First-principles data

Formula	Space group	System	Functional	DOS within ~0.4 eV of E_F [states/eV per atom]
Sc4Rh2PtGa	R-3m	neutral Sc vacancy (14-fold site), 32-atom cell	SG4	0.543